Calculated properties

| Compound | Space group | Method | Result | observed |
|---|---|---|---|---|
| Cs2Pd3Se4 | Fmmm | r2SCAN and r2SCAN+rVV10 | εs 9.2 | Cs2Pd3Se4 (monoclinic, Cs2Pd3S4 type, C2/m): static permittivity = 8 (approximate value) |
| Ca2NiIrO6 | P2_1/c | r2SCAN+U and HSE06 | ωLO,max 735 cm⁻¹ | - |